First-principles data

Task: estimate the rev-vdW-DF2//r²SCAN+rVV10 result for MoO2Cl2 adsorbed on a full inhibitor layer of chlorotrimethylsilane (bound by SiMe3Cl → SiC3H9* + Cl*; 2.0 per nm²), less one molecule per cell, on clean molybdenum (110) surface (1.54 nm² cell) (remark: not checked against measurements).
Answer: energy of molecular adsorption, with negative values meaning bound -4.89 eV